DFT results

Formula; Symmetry; System; Method; Remark; Result
TaC; -; (110) film, about 9 Å thick, with Hf for the outermost Ta; DFT (PBEsol); -; D(E) averaged from about 0.2 eV below to about 0.2 eV above E_F 0.367 states/eV per atom
W2CoB2; Immm; (100) surface, 4.7 Å film; DFT (PBEsol); -; surface energy σ 4.54 J/m2
antimony selenobromide; Pnma, #62; neutral point defect Se_Br, 24-atom cell, from the pure elements; PBE+D3; doubtful: it includes the strain energy of another functional's geometry; E_form 1.89 eV
MgCdSn₂O₆; Cm, #8; -; DFT (PBE); -; volume 13.7 Å³ per atom